First-principles data

We ran BEEF-vdW against the same structure relaxed again on B2O3-II (compare: structure) and found that its BEEF-vdW energy difference, this structure minus the lower one in its trial report is 70 meV/atom.